Cs2WOBrCl4 (I4mm, tetragonal) by SCAN+rVV10 (remark: doubtful: it includes the strain energy of another functional's geometry) => mixing energy relative to Cs2WOBr5 and Cs2WOCl5 in the I4mm structure 6.153 meV/atom